compound; symmetry; experiment; method; result
MgZr8Al2Pb3SnN4; Pmn21; -; DFT (r2SCAN); mean atomic volume 18.9 A^3/atom
CoZr3Si3; Pnma; -; DFT (r2SCAN); average vacancy-set energy 2.10 eV
Zr2Mo3C5; P-6m2; -; DFT-LDA; mean atomic volume 10.8 A^3/atom
Ag2Te; P212121; Ag2Te (P21/c): formation enthalpy -37.24 kJ/mol; r2SCAN+rVV10; enthalpy of formation -0.07 eV per atom